Relaxed structures from a DFT study of Mn on Zr's site in HfZrO4 (P-1)

They can include metastable forms and reference structures, such as a clean host or a free molecule. Learned potentials proposed many of the starting structures, and made any amorphous part.

A periodic cell (Hf12MnO48Zr11, charge +1, atomic moments summing to 2.1 μB), relaxed in r2SCAN with forces of up to 0.20 eV/Å left:
72
Lattice="-6.0065 5.1987 -5.2178 -6.0416 -5.2094 -5.2139 -3.3502 0.0228 10.493" pbc="T T T"
O -8.574 -0.858 -7.003
Mn -10.128 0.131 -6.962
Hf -7.344 -2.382 -6.26
Hf -7.383 2.787 -6.297
O -9.211 1.58 -6.026
O -10.891 -1.068 -5.351
O -6.248 1.29 -5.089
O -6.263 -3.897 -5.04
O -11.527 1.474 -4.891
O -8.089 -1.698 -4.394
O -8.116 3.45 -4.438
Hf -9.794 -2.763 -4.093
Hf -9.815 2.389 -4.073
Zr -6.902 -0.188 -3.673
Zr -12.024 -0.189 -3.636
O -8.621 0.917 -3.363
O -10.451 -1.339 -2.681
O -5.338 -1.34 -2.697
O -5.187 3.931 -2.688
O -5.793 1.432 -2.472
O -5.733 -3.902 -2.373
O -10.932 1.368 -2.399
O -7.623 -0.858 -1.754
O -2.532 -0.901 -1.782
O -7.617 4.309 -1.815
O -12.774 -0.89 -1.747
Zr -4.224 0.265 -1.485
Zr -14.489 0.229 -1.423
Zr -9.318 0.263 -1.447
Hf -6.439 -2.372 -1.056
Hf -6.387 2.901 -1.036
O -3.02 1.774 -0.775
O -8.171 -3.458 -0.747
O -8.121 1.773 -0.738
O -9.999 -1.255 -0.057
O -4.893 -1.21 -0.084
O -10.457 1.306 0.195
O -5.331 1.374 0.164
O -7.212 -1.705 0.848
O -7.172 3.524 0.838
O -12.329 -1.695 0.856
Hf -8.934 -2.818 1.149
Hf -8.888 2.424 1.139
Zr -0.88 -0.206 1.544
Zr -11.098 -0.205 1.567
Zr -5.984 -0.174 1.567
O -2.585 0.932 1.83
O -7.762 -4.286 1.898
O -12.872 0.874 1.933
O -7.728 0.909 1.863
O -4.426 -1.334 2.535
O -9.599 -1.342 2.575
O -9.561 3.852 2.574
O -10.07 -3.834 2.829
O -10.057 1.356 2.804
O -4.902 1.371 2.779
O -6.745 -0.881 3.469
Zr -3.324 0.248 3.748
Zr -8.454 0.249 3.785
Hf -5.573 -2.366 4.209
Hf -5.532 2.845 4.187
O -7.25 1.75 4.494
O -7.258 -3.496 4.559
O -9.108 -1.253 5.184
O -3.995 -1.251 5.162
O -9.142 3.941 5.19
O -4.451 1.306 5.404
O -6.314 -1.724 6.108
Hf -8.043 -2.771 6.415
Hf -7.995 2.429 6.365
Zr -5.12 -0.198 6.81
O -6.842 0.916 7.092

A periodic cell (Hf12MnO48Zr11, charge +3, net moment 2 μB), relaxed in HSE06 with forces of up to 0.31 eV/Å left:
72
Lattice="-6.0065 5.1987 -5.2178 -6.0416 -5.2094 -5.2139 -3.3502 0.0228 10.493" pbc="T T T"
Mn -10.294 0.811 -6.761
O -9.863 -0.779 -6.285
Hf -7.247 -2.588 -6.193
O -9.161 1.853 -6.13
O -10.811 -1.332 -5.447
O -11.287 1.233 -5.156
O -6.26 1.245 -5.161
O -6.217 -3.955 -5.059
O -8.104 -1.701 -4.512
O -8.107 3.456 -4.516
Hf -9.77 -2.886 -4.086
Hf -9.823 2.428 -4.077
Zr -12.052 -0.198 -3.678
Zr -6.897 -0.228 -3.725
Zr -6.91 4.858 -3.72
O -8.612 0.905 -3.456
O -10.465 -1.359 -2.77
O -5.501 3.676 -2.845
O -5.336 -1.385 -2.71
O -5.786 1.222 -2.5
O -10.935 1.36 -2.503
O -5.71 -3.849 -2.406
O -7.694 -0.922 -1.871
O -12.744 -0.905 -1.816
O -2.473 -0.899 -1.844
O -7.679 4.263 -1.843
Zr -9.365 0.21 -1.567
Zr -14.412 0.193 -1.472
Zr -4.205 0.184 -1.525
Hf -6.474 2.742 -1.196
Hf -6.537 -2.314 -1.025
O -8.16 1.693 -0.819
O -2.996 1.721 -0.819
O -8.163 -3.51 -0.704
O -10.019 -1.262 -0.102
O -4.93 -1.272 -0.083
O -10.451 1.279 0.1
O -5.305 1.286 0.124
O -7.071 3.474 0.733
O -7.277 -1.662 0.811
O -12.361 -1.664 0.865
Hf -8.957 -2.816 1.132
Hf -8.851 2.41 1.064
Zr -11.126 -0.138 1.415
Zr -6.023 -0.188 1.542
O -7.746 0.892 1.843
O -7.686 -4.265 1.868
O -2.52 0.918 1.86
O -12.843 0.84 2.105
O -4.453 -1.327 2.513
O -9.489 3.856 2.495
O -9.939 -1.313 2.645
O -10.077 1.351 2.723
O -9.976 -3.892 2.789
O -4.887 1.331 2.76
O -6.815 -0.934 3.41
Zr -8.473 0.237 3.73
Zr -3.311 0.219 3.733
Hf -5.561 -2.365 4.148
Hf -10.576 2.873 4.096
Hf -5.544 2.8 4.152
O -7.264 1.718 4.44
O -7.201 -3.565 4.565
O -3.986 -1.262 5.118
O -9.098 3.935 5.086
O -9.061 -1.303 5.166
O -4.454 1.3 5.386
O -6.273 -1.737 6.063
Hf -7.981 -2.751 6.348
Hf -8.002 2.362 6.337
Zr -5.101 -0.203 6.771
O -6.808 0.886 7.078

A periodic cell (Hf12MnO48Zr11, charge +1, net moment 2 μB), relaxed in HSE06 with forces of up to 0.11 eV/Å left:
72
Lattice="-6.0065 5.1987 -5.2178 -6.0416 -5.2094 -5.2139 -3.3502 0.0228 10.493" pbc="T T T"
O -8.646 -0.922 -7.072
Mn -10.248 0.005 -7.032
Hf -7.378 -2.393 -6.301
O -9.521 1.4 -6.015
O -10.942 -1.102 -5.454
O -6.276 -3.921 -5.075
O -6.264 1.272 -5.113
O -11.436 1.458 -4.924
O -8.116 3.433 -4.518
O -8.122 -1.701 -4.448
Hf -9.817 -2.806 -4.125
Hf -9.83 2.401 -4.029
Zr -12.026 -0.2 -3.699
Zr -6.932 -0.224 -3.687
O -8.598 0.922 -3.362
O -10.479 -1.337 -2.754
O -5.237 3.881 -2.763
O -5.359 -1.39 -2.712
O -5.779 1.36 -2.49
O -5.776 -3.994 -2.406
O -10.911 1.349 -2.407
O -7.668 4.255 -1.883
O -2.545 -0.961 -1.836
O -12.787 -0.892 -1.805
O -7.656 -0.91 -1.82
Zr -9.327 0.226 -1.476
Zr -4.229 0.219 -1.505
Zr -14.46 0.253 -1.477
Hf -6.433 -2.405 -1.063
Hf -6.424 2.855 -1.075
O -8.149 -3.521 -0.75
O -3.027 1.698 -0.791
O -8.142 1.716 -0.743
O -10.029 -1.277 -0.106
O -4.9 -1.216 -0.092
O -5.353 1.335 0.139
O -10.473 1.272 0.187
O -12.346 -1.715 0.81
O -7.251 -1.666 0.792
O -7.183 3.523 0.792
Hf -8.931 -2.812 1.11
Hf -8.898 2.396 1.113
Zr -11.145 -0.228 1.543
Zr -6.039 -0.199 1.538
Zr -0.911 -0.219 1.512
O -2.587 0.913 1.823
O -7.719 -4.267 1.877
O -12.912 0.819 1.914
O -7.742 0.911 1.873
O -9.634 -1.328 2.543
O -4.465 -1.327 2.528
O -9.544 3.87 2.544
O -10.054 -3.852 2.784
O -10.092 1.357 2.799
O -4.896 1.351 2.755
O -6.783 -0.9 3.436
Zr -3.335 0.234 3.726
Zr -8.479 0.221 3.754
Hf -5.561 2.832 4.14
Hf -5.583 -2.376 4.193
Hf -10.605 2.882 4.159
O -7.27 -3.504 4.534
O -7.277 1.72 4.465
O -4.007 -1.26 5.14
O -9.128 3.952 5.129
O -9.137 -1.265 5.161
O -4.451 1.277 5.371
O -6.323 -1.737 6.084
Hf -7.992 2.371 6.34
Hf -8.056 -2.811 6.396
Zr -5.127 -0.216 6.778
O -6.829 0.883 7.078

A periodic cell (Hf12MnO48Zr11, net moment 3 μB), relaxed in HSE06 with forces of up to 0.20 eV/Å left:
72
Lattice="-6.0065 5.1987 -5.2178 -6.0416 -5.2094 -5.2139 -3.3502 0.0228 10.493" pbc="T T T"
O -8.603 -0.874 -7.052
Mn -10.142 0.129 -6.992
Hf -7.375 -2.401 -6.3
Hf -7.416 2.749 -6.327
O -9.203 1.562 -6.083
O -10.895 -1.12 -5.394
O -6.284 -3.936 -5.07
O -6.258 1.248 -5.112
O -11.541 1.428 -4.897
O -8.134 3.433 -4.472
O -8.105 -1.725 -4.431
Hf -9.831 -2.789 -4.126
Hf -9.863 2.334 -4.122
Zr -12.033 -0.173 -3.692
Zr -6.927 -0.228 -3.691
O -8.624 0.879 -3.386
O -5.356 -1.364 -2.724
O -10.481 -1.346 -2.723
O -5.222 3.917 -2.732
O -5.796 1.39 -2.496
O -5.716 -3.94 -2.407
O -10.912 1.325 -2.404
O -7.648 4.288 -1.861
O -12.806 -0.898 -1.786
O -7.643 -0.9 -1.806
O -2.555 -0.917 -1.824
Zr -14.505 0.205 -1.464
Zr -9.315 0.232 -1.476
Zr -4.245 0.23 -1.516
Hf -6.394 2.888 -1.067
Hf -6.435 -2.431 -1.043
O -8.188 -3.504 -0.771
O -8.133 1.735 -0.759
O -3.047 1.73 -0.807
O -10.03 -1.27 -0.097
O -4.91 -1.233 -0.11
O -5.354 1.32 0.135
O -10.465 1.275 0.182
O -12.344 -1.712 0.826
O -7.276 -1.661 0.804
O -7.181 3.525 0.795
Hf -8.936 -2.828 1.113
Hf -8.89 2.405 1.113
Zr -11.111 -0.233 1.537
Zr -6.032 -0.218 1.532
Zr -0.908 -0.245 1.508
O -2.592 0.903 1.809
O -7.779 -4.308 1.882
O -12.869 0.846 1.908
O -7.727 0.913 1.871
O -9.623 -1.352 2.542
O -4.473 -1.356 2.5
O -9.589 3.842 2.536
O -4.907 1.343 2.749
O -10.086 -3.866 2.797
O -10.059 1.322 2.776
O -6.779 -0.903 3.438
Zr -3.347 0.224 3.709
Zr -8.47 0.231 3.756
Hf -5.558 2.835 4.142
Hf -5.583 -2.392 4.176
O -7.285 -3.522 4.526
O -7.272 1.722 4.469
O -4.015 -1.263 5.122
O -9.165 3.922 5.148
O -9.132 -1.275 5.154
O -4.468 1.274 5.37
O -6.326 -1.743 6.079
Hf -8.019 2.401 6.338
Hf -8.065 -2.802 6.386
Zr -5.135 -0.218 6.779
O -6.85 0.885 7.07

A periodic cell (Hf12MnO48Zr11, charge -1, net moment 4 μB), relaxed in HSE06 with forces of up to 0.13 eV/Å left:
72
Lattice="-6.0065 5.1987 -5.2178 -6.0416 -5.2094 -5.2139 -3.3502 0.0228 10.493" pbc="T T T"
O -8.58 -0.858 -7.028
Mn -10.151 0.147 -6.957
Hf -7.38 -2.378 -6.294
Hf -7.413 2.781 -6.292
O -9.11 1.736 -5.997
O -10.926 -1.21 -5.336
O -6.279 -3.924 -5.071
O -6.255 1.257 -5.091
O -11.503 1.397 -4.919
O -8.109 -1.725 -4.413
O -8.102 3.488 -4.412
Hf -9.851 -2.78 -4.124
Hf -9.82 2.349 -4.132
Zr -12.03 -0.183 -3.694
Zr -6.916 -0.238 -3.671
O -8.611 0.878 -3.367
O -5.368 3.794 -2.762
O -5.342 -1.383 -2.711
O -10.475 -1.336 -2.697
O -5.808 1.319 -2.467
O -5.727 -3.944 -2.408
O -10.913 1.331 -2.406
O -12.797 -0.876 -1.772
O -7.644 -0.908 -1.788
O -2.527 -0.869 -1.813
O -7.663 4.318 -1.804
Zr -14.51 0.219 -1.463
Zr -9.328 0.229 -1.468
Zr -4.241 0.227 -1.501
Hf -6.416 2.87 -1.067
Hf -6.424 -2.442 -1.039
O -8.192 -3.483 -0.759
O -8.149 1.733 -0.753
O -3.052 1.741 -0.801
O -10.038 -1.261 -0.079
O -4.91 -1.234 -0.1
O -5.361 1.298 0.145
O -10.475 1.282 0.181
O -12.351 -1.721 0.848
O -7.259 -1.676 0.822
O -7.204 3.518 0.817
Hf -8.938 -2.813 1.126
Hf -8.906 2.41 1.126
Zr -6.031 -0.215 1.54
Zr -0.886 -0.228 1.539
Zr -11.141 -0.215 1.562
O -12.845 0.875 1.843
O -2.602 0.916 1.83
O -7.78 -4.31 1.866
O -7.736 0.906 1.863
O -4.472 -1.338 2.51
O -9.579 3.874 2.523
O -9.605 -1.338 2.552
O -10.084 -3.843 2.795
O -10.049 1.351 2.787
O -4.925 1.363 2.756
O -6.774 -0.879 3.449
Zr -3.348 0.24 3.714
Zr -8.479 0.24 3.757
Hf -5.578 -2.382 4.17
Hf -5.569 2.844 4.162
O -7.303 -3.476 4.483
O -7.283 1.736 4.459
O -4.018 -1.254 5.126
O -9.137 3.95 5.144
O -9.138 -1.256 5.166
O -4.471 1.286 5.376
O -6.326 -1.722 6.073
Hf -8.045 -2.82 6.389
Hf -8.044 2.398 6.354
Zr -5.139 -0.206 6.782
O -6.858 0.889 7.075

A periodic cell (Hf12MnO48Zr11, charge -2, net moment 5 μB), relaxed in HSE06 with forces of up to 0.21 eV/Å left:
72
Lattice="-6.0065 5.1987 -5.2178 -6.0416 -5.2094 -5.2139 -3.3502 0.0228 10.493" pbc="T T T"
O -8.455 -0.912 -7.043
Mn -10.205 0.174 -6.729
Hf -7.362 -2.379 -6.31
Hf -7.393 2.799 -6.278
O -9.074 1.784 -5.982
O -10.958 -1.307 -5.25
O -6.258 -3.958 -5.121
O -6.254 1.256 -5.085
O -11.469 1.343 -4.981
O -8.097 -1.749 -4.39
O -8.085 3.487 -4.385
Hf -9.848 -2.796 -4.119
Hf -9.805 2.36 -4.14
Zr -12.031 -0.204 -3.69
Zr -6.913 -0.242 -3.674
O -8.619 0.867 -3.372
O -10.465 -1.34 -2.673
O -5.313 -1.345 -2.712
O -5.394 3.788 -2.745
O -5.914 -3.821 -2.54
O -5.812 1.316 -2.462
O -10.922 1.331 -2.426
O -12.789 -0.868 -1.767
O -7.637 -0.894 -1.777
O -2.509 -0.852 -1.806
O -7.655 4.336 -1.77
Zr -14.509 0.227 -1.475
Zr -9.345 0.223 -1.465
Zr -4.24 0.223 -1.499
Hf -6.426 -2.441 -1.072
Hf -6.426 2.857 -1.061
O -8.21 -3.461 -0.779
O -8.159 1.732 -0.761
O -3.051 1.734 -0.794
O -10.045 -1.259 -0.069
O -4.898 -1.252 -0.099
O -5.367 1.264 0.143
O -10.478 1.29 0.166
O -12.36 -1.735 0.846
O -7.231 -1.701 0.829
O -7.229 3.507 0.832
Hf -8.935 -2.801 1.122
Hf -8.924 2.399 1.127
Zr -6.029 -0.224 1.54
Zr -11.203 -0.207 1.604
Zr -0.86 -0.201 1.554
O -7.775 -4.32 1.842
O -12.854 0.903 1.778
O -7.735 0.899 1.849
O -2.637 0.868 1.815
O -9.517 -1.336 2.534
O -4.468 -1.346 2.515
O -9.575 3.882 2.521
O -10.08 -3.839 2.766
O -10.038 1.368 2.789
O -4.934 1.367 2.755
O -6.753 -0.855 3.458
Zr -8.484 0.23 3.749
Zr -3.346 0.239 3.713
Hf -5.579 -2.382 4.172
Hf -5.571 2.838 4.173
O -7.317 -3.441 4.431
O -7.293 1.741 4.456
O -4.013 -1.249 5.128
O -9.118 3.948 5.145
O -9.14 -1.25 5.167
O -4.478 1.286 5.369
O -6.325 -1.705 6.064
Hf -8.049 -2.837 6.383
Hf -8.054 2.41 6.367
Zr -5.144 -0.202 6.777
O -6.857 0.899 7.078

A periodic cell (Hf12MnO48Zr11, charge +1, net moment 2 μB), relaxed in DD-RSH-CAM with forces of up to 0.27 eV/Å left:
72
Lattice="-6.0065 5.1987 -5.2178 -6.0416 -5.2094 -5.2139 -3.3502 0.0228 10.493" pbc="T T T"
O -8.65 -0.939 -7.092
Mn -10.24 -0.009 -7.06
Hf -7.383 -2.405 -6.299
O -9.204 1.418 -6.102
O -10.935 -1.085 -5.475
O -6.247 1.261 -5.108
O -6.274 -3.924 -5.048
O -11.508 1.485 -4.85
O -8.128 -1.699 -4.461
O -8.142 3.448 -4.521
Hf -9.816 -2.803 -4.115
Hf -9.885 2.4 -4.021
Zr -12.038 -0.154 -3.715
Zr -6.937 -0.236 -3.687
O -8.624 0.908 -3.415
O -10.502 -1.33 -2.767
O -5.228 3.908 -2.765
O -5.377 -1.389 -2.713
O -5.77 1.372 -2.489
O -5.71 -3.984 -2.361
O -10.888 1.348 -2.375
O -2.575 -1 -1.851
O -7.669 4.254 -1.899
O -12.807 -0.901 -1.822
O -7.669 -0.914 -1.84
Zr -14.464 0.24 -1.467
Zr -9.321 0.221 -1.482
Zr -4.232 0.22 -1.509
Hf -6.423 2.867 -1.07
Hf -6.449 -2.425 -1.023
O -3.022 1.676 -0.769
O -8.162 -3.53 -0.73
O -8.131 1.708 -0.743
O -10.049 -1.269 -0.119
O -4.903 -1.231 -0.101
O -5.344 1.336 0.145
O -10.455 1.275 0.201
O -12.352 -1.699 0.792
O -7.294 -1.62 0.774
O -7.192 3.552 0.765
Hf -8.938 -2.815 1.119
Hf -8.884 2.401 1.113
Zr -11.134 -0.228 1.536
Zr -6.051 -0.198 1.538
Zr -0.939 -0.239 1.502
O -2.576 0.926 1.846
O -7.744 -4.257 1.909
O -12.903 0.822 1.911
O -7.709 0.941 1.894
O -9.648 -1.336 2.535
O -4.486 -1.328 2.525
O -9.571 3.862 2.54
O -10.062 -3.867 2.807
O -10.043 1.342 2.789
O -4.881 1.346 2.764
O -6.798 -0.917 3.413
Zr -3.337 0.235 3.734
Zr -8.471 0.221 3.754
Hf -5.569 2.84 4.128
Hf -5.592 -2.378 4.2
Hf -10.616 2.852 4.154
O -7.262 1.698 4.487
O -7.271 -3.521 4.55
O -4.022 -1.26 5.135
O -9.149 3.942 5.134
O -9.15 -1.272 5.155
O -4.449 1.277 5.384
O -6.342 -1.717 6.064
Hf -7.981 2.368 6.335
Hf -8.063 -2.806 6.394
Zr -5.132 -0.22 6.782
O -6.815 0.897 7.105

A periodic cell (Hf12MnO48Zr11, net moment 3 μB), relaxed in DD-RSH-CAM with forces of up to 0.24 eV/Å left:
72
Lattice="-6.0065 5.1987 -5.2178 -6.0416 -5.2094 -5.2139 -3.3502 0.0228 10.493" pbc="T T T"
O -8.616 -0.89 -7.075
Mn -10.145 0.13 -6.991
Hf -7.381 -2.399 -6.302
Hf -7.412 2.753 -6.33
O -9.193 1.547 -6.066
O -10.911 -1.127 -5.4
O -6.271 -3.934 -5.061
O -6.246 1.249 -5.102
O -11.533 1.437 -4.883
O -8.117 -1.706 -4.453
O -8.145 3.448 -4.495
Hf -9.822 -2.792 -4.121
Hf -9.86 2.336 -4.118
Zr -12.041 -0.174 -3.695
Zr -6.935 -0.231 -3.692
O -8.61 0.899 -3.366
O -5.371 -1.36 -2.732
O -10.499 -1.346 -2.733
O -5.24 3.92 -2.745
O -5.779 1.383 -2.486
O -5.701 -3.934 -2.397
O -10.898 1.322 -2.395
O -7.66 4.267 -1.885
O -12.822 -0.921 -1.81
O -7.662 -0.924 -1.83
O -2.57 -0.941 -1.849
Zr -14.498 0.205 -1.464
Zr -9.309 0.231 -1.476
Zr -4.235 0.231 -1.514
Hf -6.399 2.887 -1.068
Hf -6.442 -2.428 -1.04
O -3.031 1.706 -0.781
O -8.174 -3.526 -0.746
O -8.121 1.713 -0.738
O -10.043 -1.273 -0.106
O -4.924 -1.232 -0.119
O -5.34 1.324 0.145
O -10.454 1.275 0.193
O -12.358 -1.689 0.803
O -7.288 -1.641 0.783
O -7.198 3.548 0.77
Hf -8.929 -2.828 1.114
Hf -8.885 2.403 1.113
Zr -11.114 -0.237 1.537
Zr -6.039 -0.219 1.532
Zr -0.913 -0.247 1.505
O -2.573 0.921 1.834
O -7.762 -4.284 1.906
O -12.852 0.87 1.929
O -7.71 0.935 1.894
O -9.637 -1.352 2.532
O -4.489 -1.352 2.492
O -9.604 3.846 2.524
O -10.07 -3.869 2.806
O -10.043 1.318 2.784
O -4.889 1.338 2.761
O -6.796 -0.924 3.415
Zr -3.337 0.223 3.711
Zr -8.463 0.233 3.757
Hf -5.564 2.835 4.141
Hf -5.589 -2.393 4.173
O -7.259 1.699 4.493
O -7.272 -3.544 4.551
O -9.145 -1.276 5.143
O -4.028 -1.266 5.111
O -9.174 3.921 5.139
O -4.454 1.276 5.38
O -6.341 -1.721 6.054
Hf -8.015 2.399 6.34
Hf -8.065 -2.799 6.384
Zr -5.142 -0.219 6.778
O -6.831 0.908 7.096

A periodic cell (Hf12MnO48Zr11, charge -1, net moment 4 μB), relaxed in DD-RSH-CAM with forces of up to 0.16 eV/Å left:
72
Lattice="-6.0065 5.1987 -5.2178 -6.0416 -5.2094 -5.2139 -3.3502 0.0228 10.493" pbc="T T T"
O -8.595 -0.881 -7.051
Mn -10.149 0.146 -6.959
Hf -7.384 -2.376 -6.297
Hf -7.415 2.781 -6.293
O -9.096 1.717 -5.973
O -10.939 -1.212 -5.345
O -6.266 -3.923 -5.061
O -6.242 1.258 -5.081
O -11.494 1.405 -4.905
O -8.122 -1.704 -4.436
O -8.115 3.512 -4.435
Hf -9.843 -2.781 -4.121
Hf -9.814 2.351 -4.129
Zr -12.039 -0.182 -3.696
Zr -6.922 -0.24 -3.671
O -8.595 0.899 -3.344
O -5.385 3.794 -2.773
O -5.358 -1.381 -2.72
O -10.493 -1.334 -2.709
O -5.792 1.315 -2.458
O -5.714 -3.944 -2.396
O -10.898 1.328 -2.397
O -12.814 -0.899 -1.798
O -7.661 -0.931 -1.812
O -2.544 -0.895 -1.837
O -7.677 4.296 -1.827
Zr -14.503 0.22 -1.463
Zr -9.322 0.229 -1.468
Zr -4.234 0.227 -1.5
Hf -6.422 2.869 -1.068
Hf -6.429 -2.441 -1.038
O -3.037 1.717 -0.776
O -8.179 -3.506 -0.734
O -8.136 1.71 -0.73
O -10.051 -1.263 -0.089
O -4.923 -1.235 -0.11
O -10.462 1.284 0.191
O -5.348 1.301 0.155
O -12.365 -1.698 0.823
O -7.271 -1.655 0.799
O -7.219 3.54 0.792
Hf -8.932 -2.812 1.127
Hf -8.902 2.409 1.127
Zr -6.038 -0.216 1.539
Zr -0.893 -0.228 1.537
Zr -11.149 -0.214 1.562
O -7.765 -4.286 1.89
O -12.826 0.899 1.868
O -7.719 0.93 1.887
O -2.585 0.937 1.856
O -9.619 -1.335 2.541
O -4.489 -1.334 2.503
O -9.594 3.878 2.512
O -10.068 -3.846 2.804
O -10.032 1.348 2.796
O -4.908 1.359 2.766
O -6.79 -0.902 3.424
Zr -3.34 0.24 3.716
Zr -8.473 0.24 3.757
Hf -5.584 -2.382 4.169
Hf -5.575 2.844 4.16
O -7.289 -3.499 4.505
O -7.269 1.712 4.483
O -4.031 -1.256 5.116
O -9.149 3.948 5.134
O -9.15 -1.259 5.156
O -4.459 1.288 5.387
O -6.34 -1.699 6.048
Hf -8.039 -2.823 6.391
Hf -8.038 2.397 6.354
Zr -5.146 -0.207 6.781
O -6.841 0.913 7.1

A periodic cell (Hf12MnO48Zr11, charge -2, net moment 5 μB), relaxed in DD-RSH-CAM with forces of up to 0.11 eV/Å left:
72
Lattice="-6.0065 5.1987 -5.2178 -6.0416 -5.2094 -5.2139 -3.3502 0.0228 10.493" pbc="T T T"
O -8.468 -0.948 -7.077
Mn -10.205 0.17 -6.728
Hf -7.361 -2.385 -6.311
Hf -7.391 2.805 -6.278
O -9.053 1.772 -5.95
O -10.979 -1.318 -5.251
O -6.24 -3.96 -5.11
O -6.243 1.258 -5.075
O -11.459 1.348 -4.969
O -8.113 -1.725 -4.415
O -8.096 3.517 -4.408
Hf -9.845 -2.798 -4.113
Hf -9.796 2.365 -4.133
Zr -12.041 -0.206 -3.684
Zr -6.916 -0.244 -3.673
O -8.604 0.887 -3.351
O -5.42 3.78 -2.755
O -10.482 -1.336 -2.683
O -5.327 -1.343 -2.72
O -5.899 -3.824 -2.535
O -5.796 1.311 -2.451
O -10.908 1.33 -2.417
O -12.806 -0.89 -1.788
O -7.655 -0.916 -1.802
O -2.526 -0.876 -1.83
O -7.668 4.319 -1.788
Zr -14.504 0.228 -1.477
Zr -9.342 0.222 -1.468
Zr -4.234 0.222 -1.5
Hf -6.434 -2.439 -1.075
Hf -6.442 2.849 -1.062
O -8.195 -3.484 -0.754
O -3.039 1.713 -0.769
O -8.15 1.706 -0.737
O -10.056 -1.263 -0.082
O -4.91 -1.257 -0.11
O -10.465 1.294 0.172
O -5.353 1.264 0.152
O -12.376 -1.71 0.822
O -7.243 -1.68 0.805
O -7.247 3.532 0.807
Hf -8.931 -2.799 1.125
Hf -8.919 2.4 1.13
Zr -6.036 -0.224 1.539
Zr -11.203 -0.209 1.6
Zr -0.871 -0.198 1.553
O -12.827 0.935 1.798
O -2.621 0.892 1.843
O -7.759 -4.297 1.864
O -7.719 0.92 1.871
O -9.527 -1.332 2.525
O -4.482 -1.34 2.506
O -9.589 3.886 2.511
O -10.065 -3.841 2.776
O -10.024 1.365 2.799
O -4.92 1.364 2.765
O -6.77 -0.878 3.432
Zr -8.477 0.231 3.748
Zr -3.344 0.24 3.716
Hf -5.583 -2.378 4.169
Hf -5.575 2.838 4.17
O -7.303 -3.464 4.453
O -7.278 1.718 4.478
O -4.027 -1.251 5.118
O -9.125 3.947 5.139
O -9.156 -1.248 5.155
O -4.466 1.29 5.379
O -6.337 -1.68 6.039
Hf -8.044 -2.832 6.381
Hf -8.049 2.403 6.366
Zr -5.147 -0.202 6.777
O -6.838 0.923 7.103

A periodic cell (Hf12MnO48Zr11, charge +3, net moment 2 μB), relaxed in HSE06 with forces of up to 0.26 eV/Å left:
72
Lattice="-6.0065 5.1987 -5.2178 -6.0416 -5.2094 -5.2139 -3.3502 0.0228 10.493" pbc="T T T"
Mn -10.384 0.758 -6.845
Hf -7.26 -2.584 -6.194
O -9.553 -0.773 -6.154
O -9.156 1.796 -6.129
O -10.484 -1.332 -5.477
O -11.334 1.165 -5.201
O -6.26 1.24 -5.16
O -6.219 -3.974 -5.089
O -8.097 3.433 -4.477
O -8.028 -1.797 -4.399
Hf -9.824 2.392 -4.135
Hf -9.738 -2.94 -4.045
Zr -6.89 -0.224 -3.724
Zr -6.884 4.865 -3.701
Zr -12.101 -0.16 -3.633
O -8.63 0.871 -3.465
O -10.48 -1.359 -2.808
O -5.315 -1.316 -2.727
O -5.391 3.78 -2.742
O -5.797 -3.753 -2.494
O -5.8 1.28 -2.516
O -10.952 1.357 -2.522
O -12.761 -0.895 -1.792
O -7.678 -0.881 -1.839
O -2.481 -0.883 -1.831
O -7.656 4.265 -1.828
Zr -9.378 0.205 -1.584
Zr -14.455 0.192 -1.452
Zr -4.214 0.191 -1.536
Hf -6.5 2.731 -1.172
Hf -6.547 -2.317 -1.048
O -8.174 1.712 -0.835
O -2.984 1.703 -0.791
O -8.195 -3.495 -0.722
O -10.035 -1.26 -0.124
O -4.947 -1.277 -0.094
O -10.447 1.287 0.086
O -5.302 1.313 0.118
O -7.029 3.484 0.721
O -7.284 -1.678 0.825
O -12.358 -1.672 0.866
Hf -8.984 -2.802 1.126
Hf -8.867 2.416 1.075
Zr -11.146 -0.122 1.4
Zr -6.027 -0.207 1.542
O -7.739 0.907 1.838
O -7.732 -4.27 1.872
O -2.529 0.844 1.864
O -12.888 0.836 2.027
O -4.457 -1.345 2.501
O -9.501 3.852 2.511
O -9.958 -1.304 2.626
O -10.085 1.352 2.706
O -9.999 -3.884 2.79
O -4.882 1.316 2.768
O -6.817 -0.915 3.408
Zr -8.484 0.247 3.725
Zr -3.315 0.195 3.744
Hf -5.572 -2.361 4.138
Hf -10.642 2.839 4.116
Hf -5.558 2.79 4.151
O -7.223 -3.544 4.536
O -7.274 1.72 4.453
O -9.076 -1.293 5.142
O -3.982 -1.267 5.125
O -9.116 3.918 5.123
O -4.473 1.294 5.388
O -6.278 -1.728 6.057
Hf -8.005 -2.735 6.338
Hf -8.011 2.389 6.348
Zr -5.114 -0.203 6.782
O -6.812 0.909 7.088
